DFT results

Zr2Ag deposited on InP(001); r2SCAN with HSE06 band edges (remark: this method failed its lab check); Schottky barrier Φn 0.25 eV; Schottky barrier Φp 1.08 eV
Zr2Pd deposited on 3C-SiC(001); r²SCAN; interfacial energy 1.33 J m-2
Ga in place of Si at the interface of NiSi(212) on Si(001), 1.69×10¹⁴ per cm²; r²SCAN (remark: the contact is strongly strained; an idealized interface; this method failed its lab check); energy change on moving the impurity from the main interface site to a substitutional site in the silicon interior 0.90 eV; E(Si site, 7th Si atomic layer) − E(main interface site) 0.87 eV; energy change on moving the impurity from the main interface site to a substitutional site in the third atomic layer of Si 0.46 eV; energy with respect to the main interfacial site when replacing Si in the first atomic layer of silicon 0.01 eV; energy at the Si site in the second atomic layer of NiSi relative to the main interface site 0.00 eV; site energy when replacing silicon in the interior of NiSi, with the main interface site taken as zero 0.25 eV
rhombohedral AlF3(11-20)/hexagonal Ru(10-10) junction; r2SCAN+rVV10 (remark: an idealized interface; this method failed its lab check); inverse interfacial capacitance density including ionic relaxation -7.1 m²/F; interface contribution to EOT (relaxed ions) -2.5 Å
tetragonal AlInAs2(001) [zincblende (100)]/tetragonal ZnGeAs2(100) junction, fit 3; r2SCAN+rVV10; shortest interatomic distance across the interface 2.40 Å
Pd(111)/layered boron nitride-structured BN(0001) interface; r2SCAN+rVV10 with HSE06 band edges; Schottky barrier Φn 3.45 eV
Fm-3m K2O(111) on Fddd Ag2SO4(001); r2SCAN+rVV10 with HSE06 band edges; valence band discontinuity ΔEv (positive if higher in K2O) 1.88 eV; conduction band discontinuity ΔEc (positive if higher in K2O) 1.93 eV
amorphous SiO2/largely crystalline HfO2 with an oxide layer of 50% Nd and 50% Sc; r2SCAN with HSE06's opening (remark: a learned potential made the glass; 4f levels left out); calculated slab bandgap 4.956 eV
Fm-3m Ir(100) on P63/m Si3N4(10-10); r2SCAN+rVV10; shortest interatomic distance across the interface 2.04 Å; interface dipole 0.21 eV
bcc Cr(111)/rhombohedral Al2O3(0001) junction; r2SCAN+rVV10 (remark: this method failed a lab check: work of separation); work of separation per unit area 1.89 J m-2
HfO2(010) [Pbca]/monoclinic La2Si2O7(011) junction; r2SCAN+rVV10; work of separation per unit area 1.04 J m-2; shortest interatomic distance across the interface 1.99 Å; interface dipole 1.72 eV
interface of In0.625Ga0.375As0.0625P0.9375 with In0.4375Ga0.5625P on a (001) GaAs substrate; HSE06+SOC; conduction band discontinuity ΔEc (positive if higher in In0.4375Ga0.5625P) 0.194 eV; valence band discontinuity ΔEv (positive if higher in In0.625Ga0.375As0.0625P0.9375) 0.091 eV; calculated bandgap of In0.625Ga0.375As0.0625P0.9375 1.670 eV; calculated bandgap of In0.4375Ga0.5625P 1.955 eV
F as an interstitial at the interface of Al0.5Ga0.5As on GaAs(001), 0.78×10¹⁴ per cm²; r²SCAN; interfacial segregation energy relative to bulk GaAs -0.80 eV; interfacial segregation energy relative to bulk Al0.5Ga0.5As -0.07 eV
monoclinic Ta2O5(100)/trigonal CaMg2As2(0001) heterojunction; r2SCAN+rVV10 with HSE06 band edges; valence band discontinuity ΔEv (positive if higher in Ta2O5) -3.91 eV; conduction band discontinuity ΔEc (positive if higher in Ta2O5) -1.06 eV
hexagonal LaGa2(10-12)/tetragonal AgAlSe2(101) junction; r2SCAN+rVV10; shortest interatomic distance across the interface 2.48 Å; interface dipole -1.68 eV
tetragonal HgCdTe2(100) [zincblende (110)]/tetragonal CdSiAs2(110) junction; r2SCAN+rVV10; work of separation per unit area 0.53 J m-2; shortest interatomic distance across the interface 2.43 Å; interface dipole -0.22 eV
MoTe2/phosphorene heterobilayer; r2SCAN+rVV10 with HSE06 band edges (remark: this method failed a lab check: barrier for holes); valence band discontinuity ΔEv (positive if higher in phosphorene) -0.234 eV
L12 VRh3(110)/B3 AlSb(110) junction; r2SCAN+rVV10; shortest interatomic distance across the interface 2.33 Å; interface dipole -0.36 eV
hexagonal YSi2(11-20)/pyrochlore-type La2Zr2O7(110) junction; r2SCAN+rVV10; shortest interatomic distance across the interface 2.17 Å; interface dipole 0.98 eV
IrSn on Ge(110); r2SCAN with HSE06 band edges (remark: this method failed its lab check); Schottky barrier Φn 0.72 eV; Schottky barrier Φp -0.07 eV
tetragonal SnF4(001)/hexagonal SrCuAs(10-10) junction; r2SCAN+rVV10; work of separation per unit area 1.37 J m-2; shortest interatomic distance across the interface 2.23 Å; interface dipole 3.64 eV
Cr3Si on an a-HfO2 substrate; r²SCAN (remark: a learned potential made the glass; this method failed a lab check: effective work function on HfO₂); EWF 3.976 eV
LaGe on BP(001); r²SCAN; interfacial energy 0.02 J m-2
cubic CuI(110)/cubic CdSe(110) heterojunction, fit 2; r2SCAN+rVV10 (remark: this method missed its lab check); valence band discontinuity ΔEv (positive if higher in CuI) 1.16 eV; conduction band discontinuity ΔEc (positive if higher in CuI) 1.77 eV